Calculated properties

Calculations on a neutral Zn vacancy (site 4 of 5) in CaZn5O6 [P3m1] (36-atom cell, from the pure elements) with MACE-MPA-0+D3(BJ) (machine-learned potential) yield a ΔE<sub>f</sub> of 4.51 eV.
Calculations on a neutral Si vacancy (site 2 of 2) in SnSi3O8 [C2/m] (48-atom cell, from the pure elements) with MACE-MPA-0 (machine-learned potential) yield a ΔE<sub>f</sub> of 11.89 eV.
With PET-MAD-S 1.6 (machine-learned potential), we obtain for neutral C in an interstitial position in face-centered cubic metallic lithium (36-atom supercell, elemental reference states) a ΔE<sub>f</sub> of 1.73 eV.
With PET-MAD-S 1.6 (machine-learned potential), we obtain for neutral Te on the Sb site (site 3 of 3) in BiSbTe<sub>2</sub> [P3m1, trigonal] (36-atom supercell, elemental reference states) (remark: doubtful: it relaxed to a cell whose proportions differ from the given one's by over 8%) a ΔE<sub>f</sub> of -0.14 eV.